| Crystal | System | Theory | Remark | Result |
|---|---|---|---|---|
| an extra Au atom in amorphous Ir45Ta55 | relaxed from the largest voids, mean over sites | r2SCAN | this method missed its lab check; a learned potential made the glass; single hops understate the barrier to diffusion | lowest single-hop migration barrier 1.75 eV |
| additional antimony atom in the amorphous Ru72B28 matrix | starting positions at the largest voids, after relaxation, mean over sites | PBEsol on r²SCAN geometries | the same calculation in r2SCAN missed its lab check; a learned potential made the glass; other atoms move most in some hops; single hops understate the barrier to diffusion | lowest single-hop migration barrier 1.90 eV |
| additional silicon atom in the amorphous Ru50Zr50 matrix | starting positions at the largest voids, after relaxation, mean over sites | r2SCAN | this method missed its lab check; a learned potential made the glass; some hops don't start from their lowest state; single hops understate the barrier to diffusion | lowest single-hop migration barrier 1.16 eV |
| additional platinum atom in the amorphous W64B20N16 matrix | starting positions at the largest voids, after relaxation, mean over sites | RPBE on r²SCAN geometries | the same calculation in r2SCAN missed its lab check; a learned potential made the glass; other atoms move most in some hops; some hops end in hardly any well; single hops understate the barrier to diffusion | lowest single-hop migration barrier 2.05 eV; solution energy at the saddle point of the lowest-barrier hop, relative to bulk Pt 2.37 eV |